{"formula": "GaP", "case": "(001) in-plane biaxial strain of -1.5%", "xc": "PBE", "mh* (harmonic average over directions) [m_e]": 0.196, "E(ε) − E(0) [meV/atom]": 4.041, "mean in-plane normal stress in the tension-positive convention [GPa]": -2.100, "experiment": "unstrained GaP (zincblende, F-43m): hole mass = 0.5 m_e (300 K)"}
{"formula": "TiOS", "sg": "P213", "case": "on the lattice of ZrOS", "xc": "mBJ", "mh* (harmonic average over directions) [m_e]": 0.820}
{"formula": "OZn", "sg": "F-43m, cubic", "xc": "LDA", "mh* (harmonic average over directions) [m_e]": 0.355, "experiment": "OZn (wurtzite, P63mc): hole mass = 0.59 m_e"}
{"formula": "InP", "case": "ε_[001] = -0.75%, uniaxial", "xc": "PBEsol", "mh* (harmonic average over directions) [m_e]": 0.109, "E(ε) − E(0) [meV/atom]": 0.258, "stress along the uniaxial loading direction (positive for tension) [GPa]": -0.419, "experiment": "unstrained InP (F-43m): hole mass = 0.64 m_e (weighted average)"}
{"formula": "AlN", "xc": "PBE+D3(BJ)", "mh* (harmonic average over directions) [m_e]": 0.666}
{"formula": "w-BN", "xc": "GFN1-xTB (tight binding)", "mh* (harmonic average over directions) [m_e]": 0.974}
{"formula": "Al3GaN4", "sg": "I-42m, tetragonal", "case": "(100) in-plane biaxial strain of -3%", "xc": "GLLB-SC", "remark": "doubtful", "mh* (harmonic average over directions) [m_e]": 0.697}
{"formula": "AlN2Sc", "sg": "P3m1, trigonal", "case": "(0001) in-plane biaxial strain of -4.5%", "xc": "LDA", "mh* (harmonic average over directions) [m_e]": 1.539}